Simulation summary

splitting of a free GaHFCl molecule into neutral GaFCl and H fragments
functional: PBE0-D3(BJ)//ωB97X-D3(BJ)
remark: not checked against measurements
bond dissociation energy (BDE) at 0 K: 3.18 eV

loss of one H atom from adsorbed CCHC(C)O to the Mo(110) surface, leaving CCC(C)O* and H*
functional: RPBE//rev-vdW-DF2
remark: not checked against measurements
Δ_rE for separately adsorbed species: 0.26 eV